Simulation summary

With rev-vdW-DF2, we obtain for a 2D form of TlGeF$_{3}$ (P2$_{1}$/m) (1 layer) (remark: doubtful) a hole conductivity effective mass (directional harmonic mean) of 4.027 m_e.